{"compound": "Al₂O₃ with a crystalline W₃YC₄ metal gate, with 7 O/nm² at the interface", "method": "DFT (r2SCAN)", "remark": "a learned potential made the glass", "work function of the metal surface exposed by separating the interface [eV]": 3.614}